DFT results

AlGaHfMoO8 (Cm), -2.4% biaxial strain in the (010) plane by DFT (r2SCAN) → a 12.17 Å, cell length b 3.864 Å, c-axis lattice parameter 6.337 Å, volumetric mass density 5.832 g/cc, average nearest-neighbor distance 1.832 Å, shortest Mo nearest-neighbour distance 1.757 Å
Sc2In2AlN5 (R3m) by MACE-MPA-0 (machine-learned potential) → compression modulus 189 GPa